Computed values

Task: estimate the RPA, on RPBE's structures result for the (0 0 1) surface of Rh2In5 (C2/m).
Answer: adsorption energy of OH in the RPA -0.16 eV, adsorption energy of O in the RPA 0.37 eV and adsorption energy of O less that of OH in the RPA 0.53 eV

Task: estimate the RPA, on RPBE's structures result for the (10-10) surface of ThRhAl (P-62m).
Answer: adsorption energy of OH in the RPA -2.01 eV, adsorption energy of O in the RPA -2.92 eV and adsorption energy of O less that of OH in the RPA -0.91 eV